Computed values

Task: estimate the r2SCAN+D3(BJ)-ATM result for monoclinic TaCuO3 (No. 12) (remark: without LO-TO splitting).
Answer: highest zone-center phonon 927 cm⁻¹

Task: estimate the PBEsol result for hexagonal HgMg3O4 (No. 187) (remark: without LO-TO splitting).
Answer: highest zone-center phonon 555 cm⁻¹